4H-SiC, pair made of a N-on-C substitution and a F-on-C substitution, 4H polytype, charge -1, spin 1/2, on the hexagonal site of C and the quasi-cubic site of C, about C1 symmetry, nucleus: Si with 3 C at 1.89 to 1.94 Å, 2.97 Å from the atom with the most spin by DD-PBE0 on HSE06 geometries => N↑ − N↓ in the atom's Voronoi cell 0.164 electrons
hexafluoroacetylacetone (enol) adsorbed on bare Cu(111), molecular adsorption, coverage 1.14 nm⁻² by r2SCAN+rVV10 => d_min(C_ads-Cu_surf) 2.05 Å, d_min(O_ads-Cu_surf) 2.06 Å, largest change in C-O bond length on adsorption 0.132 Å, largest adsorption-induced change in C-C bond length 0.109 Å, largest change in C-F bond length on adsorption 0.026 Å